DFT results

Sr2Sn(010) surface (Pnma); HSE06, as a correction to r²SCAN+rVV10; ionisation energy by HSE06 3.05 eV; electron affinity by HSE06 2.52 eV
CaHf(BO3)2(01-12) surface (R-3); HSE06, as a correction to r²SCAN+rVV10; ionisation energy by HSE06 8.71 eV; electron affinity by HSE06 at the most stable face 1.71 eV
SrGa2As2O7(0001) surface (R32), atoms: as cut; HSE06, as a correction to r²SCAN+rVV10; ionisation energy by HSE06 2.57 eV; electron affinity by HSE06 -2.82 eV
chalcopyrite lithium gallium telluride(110) surface (I-42d); HSE06, as a correction to r²SCAN+rVV10 (remark: about 0.3 eV less on a face of like energy); ionisation energy by HSE06 5.89 eV; electron affinity by HSE06 at the most stable face 3.39 eV
cadmium diarsenide(411) surface (I4122); HSE06, as a correction to r²SCAN+rVV10; ionisation energy by HSE06 5.26 eV; electron affinity by HSE06 4.33 eV
Mg2ZnS3 (Cc), (010) surface, atoms: as cut; HSE06, as a correction to r²SCAN+rVV10; ionisation energy by HSE06 6.18 eV; electron affinity by HSE06 2.02 eV
CaIrO3-type aluminium oxide(011) surface; HSE06, as a correction to r²SCAN+rVV10 (remark: about 1.9 eV less on a face of like energy; a learned potential puts a cut that couldn't be used 0.32 J/m² lower; the crystal distorts in a learned potential); ionisation energy by HSE06 9.35 eV; electron affinity by HSE06 at the most stable face 2.80 eV; vs experimental value: Al2O3 (phase not stated): electron affinity = 1 eV
β-aluminium titanate(011) surface (Cmcm); HSE06, as a correction to r²SCAN+rVV10; ionisation energy by HSE06 7.81 eV; electron affinity by HSE06 at the most stable face 3.06 eV
lithium thioantimonate(010) surface (Pmn21), atoms: as cut; HSE06, as a correction to r²SCAN+rVV10; ionisation energy by HSE06 6.41 eV; electron affinity by HSE06 3.07 eV
SrSnO2(100) surface (Pmmn), atoms: as cut; HSE06, as a correction to r²SCAN+rVV10; ionisation energy by HSE06 4.86 eV; electron affinity by HSE06 3.06 eV
PbFCl-type lanthanum fluoride sulfide(001) surface; HSE06, as a correction to r²SCAN+rVV10; ionisation energy by HSE06 6.99 eV; electron affinity by HSE06 4.60 eV
BiInS (Pnma), (001) surface; HSE06, as a correction to r²SCAN+rVV10; ionisation energy by HSE06 5.46 eV; electron affinity by HSE06 at the most stable face 4.44 eV
aluminum antimonide(110) surface (F-43m); HSE06, as a correction to r²SCAN+rVV10; ionisation energy by HSE06 5.16 eV; electron affinity by HSE06 at the most stable face 3.46 eV; vs experimental value: ionisation energy = 5.15 eV (single crystal, (110) face, photoelectric threshold), electron affinity = 3.6 eV (single crystal, (110) face, 300 K)
Li2In2SiS6(010) surface (Cc), atoms: as cut, against: water; HSE06, as a correction to r²SCAN+rVV10; ionisation energy by HSE06 6.91 eV; electron affinity by HSE06 3.67 eV
HfZr2N4 (Pnma), (001) surface; HSE06, as a correction to r²SCAN; ionisation energy by HSE06 5.78 eV; electron affinity by HSE06 5.22 eV
Bi2Sn2S5(0001) surface (P-3m1); HSE06, as a correction to r²SCAN+rVV10; ionisation energy by HSE06 5.86 eV; electron affinity by HSE06 5.12 eV
HgGa4As4Se(510) surface (Cm); HSE06, as a correction to r²SCAN+rVV10; ionisation energy by HSE06 5.37 eV; electron affinity by HSE06 at the most stable face 4.16 eV